First-principles data

Compound; System; Functional; Smallest bond length r(H–Ga) at the defect centre [Å]; Total magnetic moment (spin contribution) [Bohr magnetons]
wurtzite gallium nitride; S-on-N substitution complexed with an interstitial H atom (S_N–Hᵢ), Cs geometry, charge q = 0; r²SCAN; 1.617; 0